DFT results

Q: What does r2SCAN+SOC give for TlSmSe2 in R-3m?
A: The 900 K thermoelectric power (TEP) without doping is 306 uV/K.